* GaN/Al0.5Ga0.5N on AlN(0001): HSE06+SOC barrier height for electrons going from GaN to Al0.5Ga0.5N 0.598 eV, calculated energy gap of GaN 3.32 eV, calculated energy gap of Al0.5Ga0.5N 4.37 eV
* Pm-3m MgAg(100) on Fm-3m YSb(100): r2SCAN+rVV10 W_sep 1.28 J m⁻², d_min (film–substrate) 2.76 Å, work function of MgAg minus that of YSb 0.135 eV